- hydroxylated m-HfO2(-111) slab with 2.3 singly coordinated and 2.3 bridge-bonded OH groups per nm² of surface, F atom (bonded to Si) of intact adsorbed SiF2, surface coverage 0.76 nm⁻²: r2SCAN ΔSCF on r2SCAN+rVV10 geometries (remark: not checked against measurements) core-level F 1s binding-energy shift (relative to F bonded to Si in gaseous SiF2) -2.10 eV, initial-state part of the F 1s shift (relative to F bonded to Si in gaseous SiF2) -0.75 eV, final-state (screening) part of the F 1s shift (relative to F bonded to Si in gaseous SiF2) -1.35 eV
- bare m-ZrO2(-111) surface, F atom (bonded to Si, and to Zr of the surface; F-Si 1.67 Å, F-surface Zr 2.35 Å) of intact adsorbed SiF4, surface coverage 0.75 nm⁻²: PBEsol ΔSCF on r2SCAN+rVV10 geometries (remark: not checked against measurements; at best metastable, as a reacted form is lower) core-level F 1s binding-energy shift (relative to F bonded to Si in gaseous SiF4) -2.79 eV